Calculated properties

Q: What does DLPNO-CCSD(T)/CBS//B3LYP-D4 plus ωB97M-V/SMD solvation give for the aqueous reaction H2O2 + Sn(OH)3(OSnF2(OH)) → SnF2(OH)(OOH) + Sn(OH)4 (undissociated molecules at 1 mol/L in pure water, no explicit solvent) (remark: checked against only a few measurements)?
A: The Gibbs energy of reaction at 25 °C is 19.5 kJ/mol.

Task: estimate the r2SCAN+rVV10 result for O solute at the Mo(110)∥BLG coincidence-lattice interface (1 solute per 1.12 nm², 16:22 surface-cell coincidence, twist 6.2°, graphene strain -0.1% and -2.6%) (remark: not checked against measurements; an idealized interface, with no sites tried inside the graphene).
Answer: segregation energy from an interstitial site in bulk Mo (negative if bound) (most stable site) -3.14 eV

Task: estimate the optB86b-vdW on r2SCAN geometries result for solute Sb atoms in Ti₅Si₃ (titanium silicide) (#193) (Δμi ≤ 0 and vacancy E_f ≥ 0 as the only bounds on the rich limits, no limits from other compounds) (remark: the same calculation in r2SCAN missed its lab check; this route is in doubt).
Answer: equilibrium activation energy of diffusion by Ti vacancies, from its most stable site (Ti-rich) 8.47 eV and equilibrium activation energy of diffusion by Ti vacancies, from its most stable site (Si-rich) 4.46 eV

Task: estimate the HSE06 ΔSCF on r2SCAN+rVV10 geometries result for a Pt atom (bonded to 8 C) of intact adsorbed Pt(MeCp)Me3 on amorphous Al₂O₃ surface with F at an areal density of 7.2 atoms/nm² (surface concentration Γ = 0.90 nm⁻²) (remark: not checked against measurements; one small patch, and a learned potential made the glass; the surface is metastable, as it has a lower form; less sure for a transition metal in a compound).
Answer: core-level Pt 4f7/2 binding-energy shift (relative to Pt bonded to 8 C in gaseous Pt(MeCp)Me3) 0.82 eV

Task: estimate the G0W0@ωB97X-D3(BJ)//ωB97X-D3(BJ) result for gaseous PCl (name: phosphorus monochloride) (remark: not checked against measurements).
Answer: binding energy of occupied level 1 (counted from the highest, with levels of like energy grouped) 9.5 eV, binding energy of occupied level 2 (counted from the highest, with levels of like energy grouped) 12.8 eV, binding energy of occupied level 3 (counted from the highest, with levels of like energy grouped) 12.8 eV, binding energy of occupied level 4 (counted from the highest, with levels of like energy grouped) 13.6 eV, binding energy of occupied level 5 (counted from the highest, with levels of like energy grouped) 17.9 eV and binding energy of occupied level 6 (counted from the highest, with levels of like energy grouped) 19.4 eV

Task: estimate the RPBE on rescaled PBEsol geometries result for the densely packed steps that alternate between A and B on the (0001) facet of Co (#194) (single-layer height, without reconstruction) (remark: the same calculation in r2SCAN+rVV10 missed its lab check).
Answer: step formation energy per length (extrapolated to an isolated step from terraces 4.3 to 10.6 Å wide) 156.1 meV/Å

Q: What does hybrid DFT (HSE06) give for Si on C's site next to a vacancy of C in C (Fd-3m) (charge -1, spin 1/2, about C2h symmetry)?
A: The net spin on all the C atoms is 0.98 electrons and the net spin on all the Si atoms is 0.02 electrons.

Task: estimate the LAK on r2SCAN geometries result for a Zn atom (bonded to 4 O; to 5 O without the defect; 2.31 Å from the defect) at an O vacancy holding one H (charge +1; as H on metal; the missing O was bonded to 2 In and 2 Zn; nearest metals Zn at 1.9 Å, In at 2.0 Å, Zn at 2.3 Å, In at 2.4 Å and Ga at 3.4 Å) in amorphous InGaZnO4 (cooled at 3 K/ps) (remark: such values missed their lab check; a learned potential made the glass).
Answer: quadrupole coupling C_Q of ⁶⁷Zn 27.0 MHz

Task: estimate the ωB97M-V/SMD//B3LYP-D4 result for the first intermediate in the aqueous cleavage of the Si-N bond of Si(NH2)(OH)2-NH2 (a cluster model of silicon nitride) by HF with H3PO4 (3 further explicit waters, etchant at 1 mol/L, its parts already together, associative path; at this point: adduct).
Answer: Si-N Wiberg bond order (bond to the leaving group) 0.47, intrinsic atomic orbital charge on the central Si 1.85 e and intrinsic atomic orbital charge on the leaving N -0.77 e

Q: What does r2SCAN with half a core hole give for an O atom (of a hydroxyl; neighbours Ga at 1.97 Å (which has 4 O), In at 2.21 Å (6 O), In at 2.42 Å (6 O); H at 0.995 Å; 1.0 Å from the defect) at interstitial H (charge +1; as a hydroxyl; nearest metals Ga at 2.3 Å, In at 2.6 Å, In at 2.6 Å, Ga at 2.7 Å and Ga at 2.7 Å) in amorphous In-Ga-O with In:Ga = 1:2 (spectral broadening 1 eV, measured ZnO peak used as the energy calibration standard) (remark: not checked against measurements; a learned potential made the glass)?
A: The peak cross-section of the O K-edge absorption (1st of 2 peaks) is 0.74 Mb and the peak cross-section of the O K-edge absorption (2nd of 2 peaks) is 1.84 Mb.

Q: What does DFT (PBEsol) give for a single Mo atom adsorbed on Cu(111) with 1/4 of the top-layer Cu atoms replaced by Mo (remark: not checked against measurements; functionals disagree on its spin; the added element's arrangement is assumed)?
A: The barrier for exchange with a surface atom is 0.739 eV.

Q: What does DFT (r2SCAN) give for the C interstitial in m-ZrO₂ (overall spin moment 0 μB when the defect charge is +4, 1 μB when it is +3, metastable arrangement when it is +4) (remark: one charge is never the lowest (negative U); this method missed its lab check)?
A: The transition level above valence band (+4/+3) is 2.01 eV and the transition level below conduction band (+4/+3) is 2.14 eV.

Task: estimate the r2SCAN+rVV10 on rescaled r2SCAN geometries result for the Ar interstitial in RhSi (rhodium silicide) (#62) (Ar kicks one Si atom off its site and occupies it, Ar pressure of 1 bar, assuming no compound formation) (remark: not checked against measurements; the small cell strains the interstitial, raising its energy).
Answer: log10 of the solubility in Ar atoms per host atom (100 °C) -131.2, log10 of the solubility in Ar atoms per host atom (400 °C) -75.9 and log10 of the solubility in Ar atoms per host atom (800 °C) -50.2

Q: What does r2SCAN-D4/SMD//B3LYP-D4 give for the aqueous cleavage of the Zr-N bond of Zr(OH)3-NHZr(OH)3 (a cluster model of the oxidised surface of a nitride of Zr) by water (3 further explicit waters, in pure water, hydrolysis) (remark: this method missed its lab check; rough, as its top isn't a saddle; the metal has fewer neighbors than in many solids, so may react far more easily than its film; the metal may hold too few waters; ωB97M-V's barriers on metals are below measured ones; forms with a further bridge, which can be much lower, were left out)?
A: The Gibbs energy barrier at 25 °C (largest rise from the reactants or any minimum reached first) is 46.2 kJ/mol and the log10 of the Eyring rate per bond in s⁻¹ (25 °C, in pure water) is 4.7.

Q: What does G0W0@ωB97X-D3(BJ)//ωB97X-D3(BJ) give for gaseous W(PH3) (name: (phosphine)tungsten) (remark: not checked against measurements; a ground state's spin is unsure)?
A: The binding energy of occupied level 1 (counted from the highest, with levels of like energy grouped) is 5.5 eV, the binding energy of occupied level 2 (counted from the highest, with levels of like energy grouped) is 7.0 eV, the binding energy of occupied level 3 (counted from the highest, with levels of like energy grouped) is 7.4 eV, the binding energy of occupied level 4 (counted from the highest, with levels of like energy grouped) is 7.7 eV, the binding energy of occupied level 5 (counted from the highest, with levels of like energy grouped) is 12.2 eV and the binding energy of occupied level 6 (counted from the highest, with levels of like energy grouped) is 12.9 eV.

Task: estimate the PBEsol on HSE06 geometries result for the complex formed by the Hf vacancy and W incorporated on the Hf sublattice in HfZrO₄ (hafnium zirconium oxide) (#7) (polar orthorhombic phase, Hf and Zr in alternate (001) planes, charge -1, spin 1/2, about C1 symmetry, nucleus: Zr with 7 O at 2.01 to 2.28 Å, 2.15 Å from the atom with the most spin) (remark: this charge is never the stable one; the isotropic part lacks core polarization).
Answer: axial ⁹¹Zr hyperfine coupling b (A∥ = a + 2b) -1.15 MHz

Q: What does collision theory for hard spheres 5 Å across give for the gas-phase oxidative addition of H₂ to Mo(CH₂CHCHCH₂)₂ to form MoH₂(CH₂CHCHCH₂)₂ (remark: not checked against measurements; no saddle was found, and the real rate may be far lower; needs a change of spin, so may be far slower; another path, which needs no crossing of spins, may set the rate; may be far slower at low pressure)?
A: The log10 of an upper bound on the rate constant in cm³ molecule⁻¹ s⁻¹ (100 °C, singlet path, high-pressure limit) is -8.8, the log10 of an upper bound on the rate constant in cm³ molecule⁻¹ s⁻¹ (200 °C, singlet path, high-pressure limit) is -8.8, the log10 of an upper bound on the rate constant in cm³ molecule⁻¹ s⁻¹ (300 °C, singlet path, high-pressure limit) is -8.7 and the log10 of an upper bound on the rate constant in cm³ molecule⁻¹ s⁻¹ (400 °C, singlet path, high-pressure limit) is -8.7.

Task: estimate the HSE06 on r2SCAN geometries result for an In atom (bonded to 5 O at 2.06 to 2.26 Å) in amorphous In-Ga-Zn-O (In:Ga:Zn = 10:1:1) (quenched, defect-free, sample ID 7) (remark: such values missed their lab check, which had only other elements; a learned potential made the glass; the sign means little, as η is near 1).
Answer: quadrupole coupling C_Q of ¹¹⁵In 216 MHz

Q: What does DD-PBE0 on HSE06 geometries give for the complex formed by Ti incorporated on the Al sublattice and Be incorporated on the Al sublattice in w-AlN (charge -1, spin 1/2, about Cs symmetry, nucleus: Ti with 5 N at 1.91 to 2.74 Å, part of the defect and with the most spin) (remark: transition-metal guests' couplings missed their lab check; the orbital term is left out, and may be large)?
A: The axial ⁴⁷Ti hyperfine coupling b (A∥ = a + 2b) is 15.9 MHz.

Q: What does hybrid DFT (HSE06) give for C on Si's site with added F near the interface of SiO2 on the polar faces of 4H-SiC (0.8 Å into the 4H-SiC from interface 1, the Si face, (0001), of 4H-SiC against SiO2) (remark: one site in one model; not checked against measurements)?
A: The passivation reaction energy (negative if exothermic) exchanging atoms with F2 molecules (Fermi level at mid-gap of 4H-SiC) is -4.18 eV and the passivation reaction energy (negative if exothermic) from HF, releasing 1/2 H2 (Fermi level at mid-gap of 4H-SiC) is -1.27 eV.

Task: estimate the RPBE//rev-vdW-DF2 result for the elementary step *Si₂Cl₆ → *SiCl₂SiCl₃ + *Cl on Si-terminated C54-TiSi₂(111) in the presence of 3.7 preadsorbed CH₃CH(CH₃)O per nm² (1.36 nm² of surface per periodic cell) (remark: the surface itself rearranges; the barrier may be too low, as DFT didn't follow the whole path).
Answer: energy of the transition state relative to the gas-phase reactant 1.44 eV

Q: What does optB88-vdW//rev-vdW-DF2 give for SiCl₄ on NiSi(111), Ni/Si-terminated, precovered with EtCp at 1.9 nm⁻² (1.54 nm² of surface per periodic cell) (remark: the same calculation in rev-vdW-DF2 missed its lab check on clean surfaces; the clean surface's cell may differ in width)?
A: The change in adsorption energy from the clean surface (positive if weaker) is -0.11 eV.

Q: What does harmonic transition-state theory on optB88-vdW//rev-vdW-DF2 give for the reaction Rh(EtCp)(chd)* → Rh(cyclo[C(CHCH3)CHCHCHCH])(chd)* + H* on Rh(211) precovered with 7.9 O per nm² (1.78 nm² cell, chd: 1,3-cyclohexadiene) (remark: the same calculation in rev-vdW-DF2 missed its lab check on clean surfaces' barriers; the layer rearranges into a higher form than its reference, and a lower one may exist; an adsorbate's ring lies on the surface, and has nearly left its metal; may be too fast, as any rise to the separated fragments isn't counted)?
A: The log10 of the forward rate constant in s⁻¹ (200 °C) is 5.0, the log10 of the forward rate constant in s⁻¹ (300 °C) is 6.4 and the log10 of the forward rate constant in s⁻¹ (400 °C) is 7.4.

Q: What does hybrid DFT (HSE06) give for a Si atom (bonded to 4 O at 1.60 to 1.65 Å; 4.8 Å from the defect's centre; 3.0 Å into the amorphous SiO2 from the interface) at interstitial H (charge +1; 4.8 Å into the amorphous SiO2 from the interface) in a stack of SiO₂ on strained Si₀.₇₅Ge₀.₂₅(001) lattice-matched in plane to Si (remark: one small model of the interface; the alloy is an ordered stand-in)?
A: The intrinsic-atomic-orbital (IAO) charge of Si (ground state) is 1.84 e.

Task: estimate the transition-state theory on rev-vdW-DF2//r2SCAN+rVV10 result for the ligand transfer F* + SiCl4 → Cl* + SiFCl3, which hands Cl to a top Ga atom (originally bonded to 3 N and 3 F) on GaN(0001) with 75 % F coverage relative to top-layer Ga (simulation cell with a 1.40 nm² cross-section parallel to the surface) (remark: r2SCAN+rVV10 missed its lab check on barriers; a higher saddle may lie on the way; a lower path may exist; other bonds change too; the polar slab has an unscreened field).
Answer: log10 of the rate of crossing the barrier in s⁻¹ (from the gas at 1 Torr, per free site, 350 °C) 4.3, log10 of the rate constant of crossing the barrier in s⁻¹ (from the adsorbed state, 150 °C) 10.2, log10 of the rate constant of crossing the barrier in s⁻¹ (from the adsorbed state, 250 °C) 10.5 and log10 of the rate constant of crossing the barrier in s⁻¹ (from the adsorbed state, 350 °C) 10.7

Q: What does HSE06 on r2SCAN geometries give for an In atom (bonded to 5 O; 3.17 Å from the defect) at an O vacancy holding one H (charge -1; as H on metal; the missing O was bonded to 2 In, 1 Ga and 1 Zn; nearest metals Zn at 2.0 Å, Ga at 2.1 Å, In at 2.3 Å, In at 2.5 Å and In at 3.2 Å) in amorphous In-Ga-Zn-O (In:Ga:Zn = 3:1:1) (remark: such values missed their lab check, which had only other elements; a learned potential made the glass; it may ionize in a larger cell; metals trap two of the electrons, and in HSE06 such forms are almost never as stable as charge +1)?
A: The quadrupole coupling C_Q of ¹¹⁵In is 284 MHz.

Q: What does DFT (PBEsol) give for wz-AlN with a cation-site Y concentration of 33.3% ((0001) layer, -1% biaxial strain, one quasi-random Al₃₂Y₁₆N₄₈ structure, lowest polarization-inversion path found with no constraint on the path, 48 formula units) (remark: not checked against measurements)?
A: The switching barrier is 28.0 meV per formula unit.

Task: estimate the HISS result for N substituting for O, with H added, near the a-HfO₂/a-InGa₃Zn₂O₈ interface (in the amorphous InGa₃Zn₂O₈, 2.3 Å away from interface 1) (remark: one site in one model; a metastable level in HSE06; the glass itself may hold the carrier; the passivant doesn't stay bonded at the defect; includes a wider rearrangement of the stack; its depth differs with its charge; the same calculation in HSE06 missed its lab check).
Answer: transition level above valence band of amorphous InGa3Zn2O8 (+5/+4) 2.92 eV

Q: What does r2SCAN+rVV10//rev-vdW-DF2 give for Co(CO)₂(NO)* dissociation into Co(CO)(NO)* and CO* on the Co/Si-terminated CoSi₂(110) surface (remark: this method puts whole depositions too far uphill)?
A: The reaction energy (each species adsorbed separately) is -0.52 eV.

Q: What does RPBE on r2SCAN geometries give for vacancy-mediated migration of K in Nb₂N (niobium nitride) (#162) (at a Nb lattice site with a paired Nb vacancy, rich limits bounded by the pure elements or by spontaneously forming vacancies, no competing compounds included) (remark: the same calculation in r2SCAN missed its lab check; diffusion in real samples may be far faster)?
A: The activation energy of diffusion with equilibrium vacancies (Nb-rich) is 5.45 eV and the activation energy of diffusion with equilibrium vacancies (N-rich) is 4.23 eV.

Q: What does r2SCAN+rVV10 give for layered hexagonal (held flat) AlN with O on 6.25% of anion sites and compensating vacancies on 2.08% of cation sites (clamped to the wurtzite phase's (0001) plane at -2% biaxial strain, Al47N45O3 cell) (remark: not checked against measurements)?
A: The energy relative to the wurtzite film is 566.6 meV per formula unit.

Task: estimate the DFT (r2SCAN) result for the complex formed by Ti incorporated on the Mo sublattice and N incorporated on the S sublattice in molybdenite (MoS₂) (#194) (2H polytype, at the measured lattice, charge -1, Cs symmetry, local vibrational mode: the 2nd highest of 5, mainly a stretch of Ti-N).
Answer: isotope shift of the harmonic wavenumber (¹⁵N in place of ¹⁴N at the defect's N) -15.9 cm-1 and isotope shift of the harmonic wavenumber (⁴⁶Ti in place of ⁴⁸Ti at a Ti 1.96 Å from the defect's N) 1.5 cm-1